First-principles data

ordered CdSe₀.₅Te₀.₅ in R3̄m, +2.4% biaxial strain in the (0001) plane, other dimensions held
functional: PBEsol
mean distance to the closest neighbouring atom: 2.925 Å
shortest Te–X distance (X in the first shell): 3.028 Å
longest Te–X distance (X = first-shell neighbor): 3.028 Å